Simulation summary

Task: estimate the binary-encounter-Bethe (BEB) theory on Hartree-Fock orbitals with an ωB97M-V threshold result for gaseous SiF(NCO) (name: fluoro(isocyanato)silicon) (remark: not checked against measurements).
Answer: ⟨σ_ion v⟩ for Maxwellian electrons at kT_e = 2 eV 1.3e-16 m³/s, ⟨σ_ion v⟩ for Maxwellian electrons at kT_e = 3 eV 1.1e-15 m³/s, ⟨σ_ion v⟩ for Maxwellian electrons at kT_e = 5 eV 7.7e-15 m³/s and ⟨σ_ion v⟩ for Maxwellian electrons at kT_e = 10 eV 4.4e-14 m³/s